Simulation summary

According to MACE-MPA-0 (machine-learned potential), NaCrSe2 (R-3m, #166) (under uniaxial strain of +1.5% in the [1-100] direction, other dimensions fixed) has an E(ε) − E(0) of 1.442 meV/atom and a stress along the uniaxial loading direction (positive for tension) of 1.426 GPa. According to PET-MAD-S 1.6 (machine-learned potential), B19 TiPd (Pmma) (+1.5% uniaxial strain along [010]) has an E(ε) − E(0) of 2.032 meV/atom and a stress along the uniaxial loading direction (positive for tension) of 2.673 GPa. According to MACE-MPA-0 (machine-learned potential), SnGe2Se3 (P-3m1) (-0.5% biaxial strain in the (0001) plane) has an E(ε) − E(0) of 0.239 meV/atom and a ⟨σ_∥⟩ (tension positive) of -0.319 GPa. At the DFT-LDA level, HT-LiCoO2 (under uniaxial strain of +4.5% in the [0001] direction, other dimensions fixed) shows an E(ε) − E(0) of 10.34 meV/atom and a stress along the uniaxial loading direction (positive for tension) of 9.370 GPa. At the PET-OMat-S (machine-learned potential) level, Co3NiSi8 (Cmmm, #65) (uniaxial [100] strain of +1%) shows an E(ε) − E(0) of 0.667 meV/atom and a stress along the uniaxial loading direction (positive for tension) of 1.664 GPa. According to PET-OMat-S (machine-learned potential), Mg2Zn3S4Se (R3m, #160) (uniaxial [11-20] strain of +4.5%) has an E(ε) − E(0) of 8.764 meV/atom and a stress along the uniaxial loading direction (positive for tension) of 2.775 GPa. At the EAM (force field) level, PtFeCo3Ni3 (P4mm, #99) (under biaxial strain of -1% in the (001) plane) shows an E(ε) − E(0) of 0.949 meV/atom and a ⟨σ_∥⟩ (tension positive) of -1.395 GPa. At the vdW-DF-C09 level, BaPbSn2O6 (Amm2) (+1.6% biaxial strain in the (001) plane) shows an E(ε) − E(0) of 6.090 meV/atom and a ⟨σ_∥⟩ (tension positive) of 4.133 GPa. At the DFT-LDA level, InGaS2 (P-6m2, #187) (under biaxial strain of +0.75% in the (0001) plane) shows an E(ε) − E(0) of 0.872 meV/atom and a ⟨σ_∥⟩ (tension positive) of 0.842 GPa. At the DFT-LDA level, Ga2TeSe (R3m, #160) (under biaxial strain of -2.25% in the (0001) plane) shows an E(ε) − E(0) of 9.154 meV/atom and a ⟨σ_∥⟩ (tension positive) of -2.498 GPa. At the DFT (PBEsol) level, InCuGa2O4 (P-6m2) (+1.6% biaxial strain in the (10-10) plane, other dimensions held) shows an E(ε) − E(0) of 6.932 meV/atom and a ⟨σ_∥⟩ (tension positive) of 5.991 GPa. At the DFT-LDA level, 2H-WSe2 (under biaxial strain of -1% in the (0001) plane) shows an E(ε) − E(0) of 3.121 meV/atom and a ⟨σ_∥⟩ (tension positive) of -2.556 GPa. According to DFT (PBE), zinc-blende CuCl (F-43m, #216) (under biaxial strain of +1.5% in the (110) plane) has an E(ε) − E(0) of 1.449 meV/atom and a ⟨σ_∥⟩ (tension positive) of 0.888 GPa. According to SevenNet-l3i5 (machine-learned potential), Al2PAs (R3m) (-3% biaxial strain in the (0001) plane, other dimensions held) has an E(ε) − E(0) of 25.44 meV/atom and a ⟨σ_∥⟩ (tension positive) of -6.633 GPa. According to PET-OMat-S (machine-learned potential), Ga5Al3N8 (Cm, #8) (uniaxial [001] strain of +1%) has an E(ε) − E(0) of 0.941 meV/atom and a stress along the uniaxial loading direction (positive for tension) of 2.646 GPa. According to PET-OMat-S (machine-learned potential), Mg2PdAg (P4/mmm, #123) (under biaxial strain of +3.6% in the (110) plane) has an E(ε) − E(0) of 15.78 meV/atom and a ⟨σ_∥⟩ (tension positive) of 3.739 GPa. At the DFT (PBE) level, CdMgS2 (R3m) (+1.5% biaxial strain in the (0001) plane) shows an E(ε) − E(0) of 3.243 meV/atom and a ⟨σ_∥⟩ (tension positive) of 1.434 GPa. According to PET-OMat-S (machine-learned potential), MgZnO2 (R-3m, #166) (under biaxial strain of +2% in the (0001) plane) has an E(ε) − E(0) of 7.930 meV/atom and a ⟨σ_∥⟩ (tension positive) of 6.252 GPa. According to DFT (PBEsol), SnSi2O6 (C2, #5) (ε_biax = +1.5% in the (001) plane, all other strains zero) has an E(ε) − E(0) of 0.872 meV/atom and a ⟨σ_∥⟩ (tension positive) of 0.915 GPa. At the SevenNet-0 (machine-learned potential) level, ZnIn6GeN8 (P3m1, #156) (+2.25% shear deformation between [1-100] and [0001]) shows an E(ε) − E(0) of 1.094 meV/atom and a stress in shear of 1.037 GPa. At the DFT-LDA level, TiSiC2 (P3m1) (+1.6% biaxial strain in the (11-20) plane) shows an E(ε) − E(0) of 5.560 meV/atom and a ⟨σ_∥⟩ (tension positive) of 5.042 GPa. According to PET-MAD-S 1.6+D3(BJ) (machine-learned potential), BiSb3Te6 (R3m) (-1.2% uniaxial strain along [1-100]) has an E(ε) − E(0) of 0.673 meV/atom and a stress along the uniaxial loading direction (positive for tension) of -0.553 GPa. At the MACE-MPA-0 (machine-learned potential) level, TaNb3C4 (Cmmm, #65) (under biaxial strain of -2% in the (001) plane) shows an E(ε) − E(0) of 19.00 meV/atom and a ⟨σ_∥⟩ (tension positive) of -13.74 GPa. At the GFN1-xTB (tight binding) level, SnGe2 (C2/m, #12) (under biaxial strain of +2% in the (001) plane) shows an E(ε) − E(0) of 7.036 meV/atom and a ⟨σ_∥⟩ (tension positive) of 2.029 GPa.